1. Co atom inserted into amorphous MgAl2O4, q = +3, ensemble mean over amorphous models, lowest-energy site in each: r2SCAN (remark: a learned potential made the glass) Bader charge of Co 1.58 e, total spin magnetic moment 4 μB
2. clean NiSi(010) slab (Miller indices referred to the Pnma cell with b shortest), Co atom (bonded to H and 6 C, and to 2 Si of the surface) of intact adsorbed CoCp2, adsorbed at a surface density of 0.89 × 10¹⁴ per cm²: r²SCAN on r²SCAN+rVV10 geometries (remark: the thin slab distorts; the surface is metastable, as it has a lower form; partly dissociated, with a bond stretched by over 18%; a bond of the surface opens) initial-state Bader charge of Co (no core hole) 0.21 e, Bader charge on Co in the core-hole state, including the charge of the hole 0.16 e, Bader electrons gained by the adsorbate upon core-hole creation (overestimates the charge transfer) 1.01